Simulation summary

Task: estimate the RPBE on r2SCAN geometries result for one impact of a neutral 25 eV Ar atom on bare Si(100), with buckled dimers (p(2×2)) (incident at 55° from the normal, on a line that passes 0.80 Å from Si at the top and 1.31 Å from Si 1.4 Å below the top, slab at 0 K) (remark: not checked against measurements; not converged with the k-mesh; one trajectory, not a mean).
Answer: reaction energy for initial slab + free projectile → relaxed slab + outgoing species at rest 3.33 eV